r2SCAN ΔSCF predicts that an O atom (bonded to 2 Si at 1.64 to 1.68 Å and 1 Ti at 2.49 Å; 2.4 Å into the amorphous SiO2 from the electrode's outer plane) in a stack of amorphous SiO2 between TiN(001) electrodes with 1.7 more O per nm² (remark: atoms' shifts narrowly missed their lab check; one small model of the interface; the shift's zero is unsure by a few tenths of an eV) has an O 1s core-level shift with respect to the mean binding energy in a-SiO2 3–5.5 Å from the metal of 0.69 eV.
LAK on r2SCAN geometries predicts that a Ga atom (with a share of the trapped electrons; neighbours O at 1.94, 1.96, 2.00 and 2.28 Å; nearest metal Ga at 2.54 Å; 1.53 Å from the defect) at an O vacancy (charge 0; the missing O was bonded to 3 Ga; nearest metals Ga at 1.5 Å, Ga at 1.7 Å, Ga at 2.0 Å, Ga at 2.8 Å and Ga at 3.1 Å) in a-Ga2O3 (remark: such values missed their lab check; a learned potential made the glass) has a NQCC C_Q for Ga-71 of -25.8 MHz and an electric-field-gradient (EFG) asymmetry η of 0.26.
rev-vdW-DF2 predicts that adsorbed CH3F on Si-terminated tetragonal WSi2(112) (remark: this method missed its lab check on binding energies) has an adsorption Gibbs free energy ΔG_ads(T, p) at T = 200 °C and p = 10 Pa, harmonic approximation of 0.75 eV, an adsorption Gibbs free energy ΔG_ads(T, p) at T = 300 °C and p = 10 Pa, harmonic approximation of 0.94 eV and an adsorption Gibbs free energy ΔG_ads(T, p) at T = 400 °C and p = 10 Pa, harmonic approximation of 1.12 eV.
transition-state theory on optB88-vdW//r2SCAN+rVV10 predicts that the reaction MeSO3H → O3SMe* + H* (by O-H scission, opening one of the surface's Si-O bonds; MeSO3H = methanesulfonic acid) on methylated amorphous SiO2 as a model for SiOCH, with 2.8 Si–CH3 nm⁻² and 1.4 OH nm⁻² (surface cell area 1.45 nm², p = 10 Pa) (remark: r2SCAN+rVV10 missed its lab check on sticking probabilities; one patch of a glass that a learned potential made; the slab may have a lower form; with estimated vibrations) has a log10 of the rate constant from the adsorbed state in s⁻¹ at 250 °C of -2.7.
scalar-relativistic ωB97M-V gives an isolated pair of neutral Os and Pb atoms (lowest electronic state found, relative to the separate atoms) (remark: not checked against measurements) an interaction energy at a separation of 0.45 Å of 8144.0 eV, an interaction energy at a separation of 0.5 Å of 5647.1 eV, an interaction energy at a separation of 0.6 Å of 2934.0 eV, an interaction energy at a separation of 0.7 Å of 1642.5 eV, an interaction energy at a separation of 0.8 Å of 960.4 eV and an interaction energy at a separation of 0.9 Å of 581.4 eV.
r2SCAN-D4/SMD//B3LYP-D4 gives the aqueous cleavage of the Hf-N bond of Hf(NH2)3-NHHf(NH2)3 (a cluster model of a nitrogen-rich nitride of Hf) by H2O2 (keeping its O-O bond) (3 further explicit waters, etchant at 1 mol/L, a path on which the metal first binds the new group) (remark: this method missed its lab check; the change with temperature is unreliable; rough, as its top isn't a saddle; the metal has fewer neighbors than in many solids, so may react far more easily than its film; the metal may hold too few waters; ωB97M-V's barriers on metals are below measured ones; forms with a further bridge, which can be much lower, were left out) a log10 of the Eyring rate constant per bond (s⁻¹) at 80 °C and 1 M etchant of 5.9.
rev-vdW-DF2 predicts that the H-elimination step cyclo[CCCHCHCHCH]* → cyclo[CCCCHCHCH]* + H* on an Ir(211) slab (remark: this method missed its lab check) has a forward activation barrier from the adsorbed reactant of 1.07 eV.
LDA predicts that TiO2:Y (rutile, 2 Y_Ti + 1 V_O in 8 f.u.) (stress-free orthorhombic cell (Imm2), most stable ordering examined, axes of the rutile prototype with a ≤ b) (remark: the same calculation in PBEsol on the r2SCAN+rVV10 structure missed its lab check) has a high-frequency dielectric constant along a of 5.41, an ε_∞ along b of 5.41 and a clamped-ion dielectric constant in the c direction of 6.00.
r2SCAN+SOC predicts that vasilite (Pd16S7) (geometry optimized at the r²SCAN level) has a Fermi velocity averaged over the Fermi surface of 1.77 ×10⁵ m/s.
ωB97M-V//ωB97X-D3(BJ) gives gaseous ReCl4⁻ (anion of: rhenium tetrachloride) a spin multiplicity of the ground state of 5.
PBEsol on r2SCAN+rVV10 geometries gives Ruddlesden-Popper Sr4Ti3O10 with 2 Al for Ti and 1 O vacancy in 2 formula units (lowest arrangement found, stress-free, space group Amm2, the ideal Ruddlesden-Popper cell's axes a ≤ b) (remark: this method missed its lab check) a high-frequency dielectric constant along a of 4.94, an ε_∞ along b of 4.94 and a clamped-ion dielectric constant in the c direction of 4.85.
r2SCAN-D4//ωB97X-D3(BJ) gives the gas-phase DEA reaction NbOF + e⁻ → NbO + F⁻ (remark: not checked against measurements) a 0 K thermochemical limit for the reaction of 2.56 eV.